When Pd at the Ge position (PdGe) in α-GeTe is calculated with r²SCAN+rVV10 (remark: the spin is unsure; this charge state isn't settled), the Pd site-projected magnetic moment inside the PAW augmentation sphere, defect charge -1 is 0.33 μB.